1. Mn<sub>6</sub>Al<sub>11</sub>Tl (space group C2/m, #12), dopants close together: r2SCAN (remark: not the ground state) density of states N(E) averaged over approximately E<sub>F</sub> ± 0.4 eV 0.475 states/eV per atom, degree of spin polarisation around E<sub>F</sub> -26.14 %, cell spin magnetic moment 30.61 μ_B, largest local spin magnetic moment μ<sub>spin</sub> 3.029 μ_B, pair interaction energy (negative = attractive) -0.144 eV
2. ZrIn<sub>6</sub> (space group Fm-3m, #225), neutral interstitial H, In-rich limit, 28-atom supercell: r2SCAN formation enthalpy 0.62 eV
3. Zr<sub>2</sub>AuAg (space group P4/mmm, #123), neutral Zr vacancy, 32-atom supercell: r2SCAN mean radial shift ⟨Δr⟩ of the defect's first neighbours (negative if inward) -0.044 Å, greatest distance moved by any host atom 0.175 Å
4. ScHfAg (space group Pnma, #62): r2SCAN formation energy -0.09 eV atom⁻¹
5. Ca2PbBr6, Se substituting for Br (next to 1 Ca and 2 Pb) in a sheet, 1 in 18: HSEsol VBM depth below vacuum 7.11 eV
6. Nb<sub>3</sub>Cr (space group Fm-3m, #225), (110) surface, t<sub>film</sub> = 9.0 Å: LDA work function 4.67 eV
7. La<sub>2</sub>InGa (space group P4/mmm, #123), (110) surface, t<sub>film</sub> = 5.4 Å: HISS+SOC (remark: doubtful: it includes the strain energy of another functional's geometry) E<sub>surf</sub> 0.84 J m-2
8. HfPt3S8 (space group C2/m), sheet, 2 layers: rVV10 (remark: doubtful) reciprocal of the direction-averaged inverse hole effective mass 1.192 m0
9. Cs<sub>2</sub>SrSn<sub>2</sub>S<sub>4</sub> (space group C2/m, #12): LDA minimum optical phonon frequency ω<sub>min</sub> at the Γ point (imaginary modes negative) 27.68 cm^-1
10. MgC<sub>2</sub> (space group P4<sub>2</sub>/mnm, #136), (100) surface, t<sub>film</sub> = 3.9 Å: LDA VBM depth below vacuum 6.71 eV
11. Cu2SiS3 (space group Imm2): PET-OMat-S (machine-learned potential) bulk modulus 79 GPa
12. TiVCSi (space group Pmm2, #25), neutral antisite vanadium on the Ti sublattice (12-fold site), 32-atom supercell: HSE12s density of states N(E) averaged over approximately E<sub>F</sub> ± 0.4 eV 0.430 states/eV per atom